Calculated properties

amorphous As2Se3, one NH3 molecule, at one cell's lowest site, centred 2.76 Å from the nearest atom of the undisturbed glass, closest contact N to As 2.42 Å by PBE0-D3(BJ) on r²SCAN+rVV10 geometries (remark: not checked against measurements; a learned potential made the glass) => E_sol (vs. free gas, < 0 if bound) -0.79 eV